{"compound": "Mg4ZnO5", "space_group": "Immm", "system": "-3% biaxial strain in the (010) plane, other dimensions held", "method": "DD-PBE0", "calculated bandgap [eV]": 6.9}
{"compound": "monoclinic In2H2O2SeS", "space_group": "Pm, #6", "method": "DD-RSH-CAM", "calculated bandgap [eV]": 2.6}